{"formula": "half-Heusler LuNiSb", "sg": "F-43m", "case": "neutral Sb-on-Ni antisite, 24-atom cell", "xc": "r²SCAN", "remark": "doubtful", "total spin magnetic moment of the cell [Bohr magnetons]": 0.318, "maximum atom-resolved spin moment [Bohr magnetons]": 0.028}